First-principles data

## Si(111) capped by a monolayer of F, one on each topmost Si, etch step (*Si)3SiF + ClF(g) → (*Si)2SiF2 + *SiCl (ClF breaking the Si-Si back bond), lateral cell area of 1.15 nm²
r2SCAN+rVV10 results
zero-point correction to the adsorption energy before reaction: 0.02 eV